First-principles data

Task: estimate the r²SCAN+rVV10 result for the reaction C2H5* → H* + C2H4(g) (β-hydride elimination; the group's β H atom goes to a surface Ga atom that is two bonds from its site) at two bonded surface atoms (Ga-C2H5 and bare As) on otherwise clean GaAs(111)A-2×2 (1.66 nm² supercell).
Answer: H-Ga bond length of the newly formed bond in the product 1.56 angstrom